Computed values

amorphous AlF3, reaction Al(Me2amd)3* → Al vacancy + Al(Me2amd)3(g) (Me2amd = N,N'-dimethylacetamidinate) at a top Al atom (originally bonded to 5 F), 1.39 nm² cell by rev-vdW-DF2//r2SCAN+rVV10 (remark: not checked against measurements; a state may be metastable; one site of one small amorphous model) → E_des of the etch product 3.29 eV
amorphous HfO2 with 6.7 F per nm², reaction HfI2* + 2 F* → Hf vacancy + HfF2I2(g) at a top Hf atom (originally bonded to 5 F and 1 O), 1.19 nm² cell by rev-vdW-DF2//r2SCAN+rVV10 (remark: not checked against measurements; a state may be metastable; one patch of a glass that a learned potential made; the surface is metastable, as it has a lower form) → E_des of the etch product 3.34 eV
β-ZrF₄ (100) surface, reaction Zr(NMe2)* + 3 F* → Zr vacancy + ZrF3(NMe2)(g) at a top Zr atom (originally bonded to 6 F), surface unit cell of 1.54 nm² by r2SCAN+rVV10 (remark: not checked against measurements) → E_des of the etch product 3.95 eV
amorphous Al₂O₃ (7.2 F nm⁻²), reaction Al(acac)3* → Al vacancy + Al(acac)3(g) at a top Al atom (originally bonded to 2 O and 2 F), surface unit cell of 1.11 nm² by rev-vdW-DF2//r2SCAN+rVV10 (remark: not checked against measurements; a state may be metastable; crowded by its periodic images; one patch of a glass that a learned potential made; the surface is metastable, as it has a lower form) → E_des of the etch product 1.88 eV